Computed values

Task: estimate the SevenNet-0 (machine-learned potential) result for Cs2K2ZnAs2 (R-3m).
Answer: Hill shear modulus 5.88 GPa, polycrystalline Young's modulus (Hill) 15.08 GPa, stiffness matrix element C11 18.11 GPa, stiffness matrix element C12 7.33 GPa, stiffness matrix element C13 5.93 GPa and stiffness matrix element C33 31.27 GPa

Q: What does DFT-PBEsol give for Zr$_{4}$Ga$_{2}$CN (P$\bar{3}$m1)?
A: The Hill shear modulus is 95.39 GPa, the polycrystalline Young's modulus (Hill) is 234.8 GPa, the stiffness matrix element C11 is 271.7 GPa, the stiffness matrix element C12 is 78.04 GPa, the stiffness matrix element C13 is 91.82 GPa and the stiffness matrix element C33 is 241.2 GPa.

Q: What does PET-MAD-S 1.6 (machine-learned potential) give for MgGeN$_{2}$ (P3m1)?
A: The Hill shear modulus is 83.37 GPa, the polycrystalline Young's modulus (Hill) is 207.8 GPa, the stiffness matrix element C11 is 260.8 GPa, the stiffness matrix element C12 is 89.37 GPa, the stiffness matrix element C13 is 54.42 GPa and the stiffness matrix element C33 is 311.4 GPa.

Q: What does DFT-PBEsol give for CuIrSiS$_{4}$ (Imma)?
A: The Hill shear modulus is 65.08 GPa, the polycrystalline Young's modulus (Hill) is 165.7 GPa, the Poisson's ratio (Hill) is 0.273, the longitudinal acoustic velocity (polycrystalline average) is 5.896 km/s and the aggregate shear-wave velocity V$_{S}$ is 3.293 km/s.

Q: What does PET-OMat-S (machine-learned potential) give for MgMo$_{2}$Si$_{2}$ (P4/mbm)?
A: The Hill shear modulus is 99.05 GPa, the polycrystalline Young's modulus (Hill) is 248.6 GPa, the stiffness matrix element C11 is 275.7 GPa, the stiffness matrix element C12 is 109.3 GPa, the stiffness matrix element C13 is 108.6 GPa and the stiffness matrix element C33 is 321.2 GPa.

Task: estimate the DFT-PBEsol result for SrAu$_{4}$Ag (F$\bar{4}$3m).
Answer: Hill shear modulus 34.34 GPa, polycrystalline Young's modulus (Hill) 93.25 GPa, stiffness matrix element C11 145.4 GPa, stiffness matrix element C12 90.93 GPa, stiffness matrix element C44 40.12 GPa and polarization-averaged intraband plasma energy 4.482 eV

Q: What does MACE-MPA-0 (machine-learned potential) give for MoNi$_{2}$Ga (P4/mmm)?
A: The Hill shear modulus is 72.69 GPa, the polycrystalline Young's modulus (Hill) is 195.5 GPa, the stiffness matrix element C11 is 296.6 GPa, the stiffness matrix element C12 is 148.2 GPa, the stiffness matrix element C13 is 185.0 GPa and the stiffness matrix element C33 is 259.2 GPa.

Task: estimate the DFT-PBEsol result for HgZn$_{3}$SeTe$_{2}$S (Pm).
Answer: Hill shear modulus 23.15 GPa, polycrystalline Young's modulus (Hill) 60.93 GPa, maximum zone-centre vibrational frequency of the computational cell 289.1 cm^-1, enthalpy of mixing ΔH$_{mix}$ from the Pmm2 end members HgZn$_{3}$SeTe$_{3}$ and HgZn$_{3}$SeS$_{3}$ 15.54 meV/atom, Poisson's ratio (Hill) 0.316 and longitudinal acoustic velocity (polycrystalline average) 3.720 km/s

Q: What does PET-OMat-S (machine-learned potential) give for InGa$_{2}$BAs$_{2}$P$_{2}$ (Cm)?
A: The Hill shear modulus is 42.71 GPa, the polycrystalline Young's modulus (Hill) is 106.8 GPa, the maximum zone-centre vibrational frequency of the computational cell is 598.7 cm^-1, the enthalpy of mixing ΔH$_{mix}$ from the Cm end members InGa$_{2}$BAs$_{4}$ and InGa$_{2}$BP$_{4}$ is -2.899 meV/atom, the Poisson's ratio (Hill) is 0.250 and the Vickers hardness (empirical model) is 6.450 GPa.

Q: What does PET-OMAD-S (machine-learned potential) give for TaNb$_{3}$SbN$_{3}$ (Cm)?
A: The Hill shear modulus is 85.10 GPa, the polycrystalline Young's modulus (Hill) is 211.9 GPa, the Poisson's ratio (Hill) is 0.245, the longitudinal acoustic velocity (polycrystalline average) is 5.236 km/s, the aggregate shear-wave velocity V$_{S}$ is 3.042 km/s and the θ$_{D}$ from elastic constants is 416.2 K.

Task: estimate the PET-OMAD-S (machine-learned potential) result for CsMgSb (P4/nmm).
Answer: Hill shear modulus 11.70 GPa, polycrystalline Young's modulus (Hill) 29.17 GPa, stiffness matrix element C11 43.27 GPa, stiffness matrix element C12 6.63 GPa, stiffness matrix element C13 12.13 GPa and stiffness matrix element C33 26.86 GPa

Task: estimate the DFT-r2SCAN result for HfTiSi$_{2}$O$_{8}$ (I$\bar{4}$m2).
Answer: Hill shear modulus 116.4 GPa, polycrystalline Young's modulus (Hill) 300.6 GPa, maximum zone-centre vibrational frequency of the computational cell 1070 cm^-1, enthalpy of mixing ΔH$_{mix}$ from the I41/amd end members HfSiO$_{4}$ and TiSiO$_{4}$ 15.53 meV/atom, Poisson's ratio (Hill) 0.291 and longitudinal acoustic velocity (polycrystalline average) 8.437 km/s

Task: estimate the PET-OMAD-S (machine-learned potential) result for RbCl (R3m).
Answer: Hill shear modulus 7.07 GPa, polycrystalline Young's modulus (Hill) 18.43 GPa, E − E$_{rocksalt}$ 25.07 meV/atom, Poisson's ratio (Hill) 0.303, longitudinal acoustic velocity (polycrystalline average) 2.951 km/s and aggregate shear-wave velocity V$_{S}$ 1.569 km/s
In experiments on RbCl (Fm-3m), the Young's modulus is 19 GPa (polycrystal, 298 K) and the transverse speed of sound is 1.65 km/s (298 K). In experiments on RbCl (cubic, Fm-3m), the shear modulus is 7.5 GPa (293 K, polycrystalline average calculated from single-crystal elastic data). In experiments on RbCl (rock salt, Fm-3m), the Poisson's ratio is 0.295 (298 K, Hill average of single-crystal elastic constants, ultrasonic pulse) and the longitudinal speed of sound is 3.056 km/s (295 K, Hill average from single-crystal stiffnesses, ultrasonic pulse).

Task: estimate the DFT-PBEsol result for MgCdHg$_{2}$Se$_{4}$ (Cm).
Answer: Hill shear modulus 14.25 GPa, polycrystalline Young's modulus (Hill) 39.05 GPa, Poisson's ratio (Hill) 0.370, longitudinal acoustic velocity (polycrystalline average) 3.302 km/s, aggregate shear-wave velocity V$_{S}$ 1.500 km/s and θ$_{D}$ from elastic constants 165.8 K

Q: What does PET-OMat-S (machine-learned potential) give for Pt2Fe5Pd (I4/mmm)?
A: The Hill shear modulus is 67.09 GPa, the polycrystalline Young's modulus (Hill) is 175.6 GPa, the maximum zone-centre vibrational frequency of the computational cell is 261.4 cm^-1, the enthalpy of mixing ΔH$_{mix}$ from the Pm$\bar{3}$m end members PtPd$_{3}$ and PtFe$_{3}$ is -34.94 meV/atom, the Poisson's ratio (Hill) is 0.308 and the longitudinal acoustic velocity (polycrystalline average) is 4.500 km/s.

Q: What does PET-OMAD-S (machine-learned potential) give for B33 HfNi (Cmcm)?
A: The Hill shear modulus is 47.47 GPa, the polycrystalline Young's modulus (Hill) is 128.5 GPa, the Poisson's ratio (Hill) is 0.353, the longitudinal acoustic velocity (polycrystalline average) is 4.092 km/s, the aggregate shear-wave velocity V$_{S}$ is 1.949 km/s and the θ$_{D}$ from elastic constants is 260.3 K.